Cs2CeSe2Cl2 (space group I4/mmm) / r2SCAN+rVV10 shifted to the HSE06 gap / refractive index at long wavelengths 2.25 / electronic permittivity 5.08 / refractive index at 589 nm 2.41 / birefringence at long wavelengths 0.596 / birefringence at 589 nm 0.637 / onset of direct absorption at 1 per μm 1.13 eV
triclinic NiV₂O₄(SeO₃)₂ (space group P-1, No. 2) / r2SCAN+U shifted to the HSE06 gap / refractive index at long wavelengths 2.25 / electronic permittivity 5.06 / refractive index at 589 nm 2.37 / birefringence at long wavelengths 0.237 / birefringence at 589 nm 0.304 / Abbe number 13
hexagonal ZrS₂ (space group P6₃/mmc, No. 194) / r2SCAN+rVV10 shifted to the HSE06 gap / refractive index at long wavelengths 2.72 / electronic permittivity 7.41 / refractive index at 589 nm 3.17 / birefringence at long wavelengths 0.358 / birefringence at 589 nm 0.432 / onset of direct absorption at 1 per μm 2.31 eV [experiment: ZrS2 (CdI2 type, P-3m1): electronic permittivity 9.23 (in the basal plane, 298 K, infrared reflectance); ZrS2 (P-3m1): refractive index 1.74 (along c)]
rhombohedral Cs₆HgCl₈ (space group R-3, No. 148) / r2SCAN+rVV10 shifted to the HSE06 gap / refractive index at long wavelengths 1.68 / electronic permittivity 2.82 / refractive index at 589 nm 1.71 / birefringence at long wavelengths 0.000 / birefringence at 589 nm 0.001 / Abbe number 35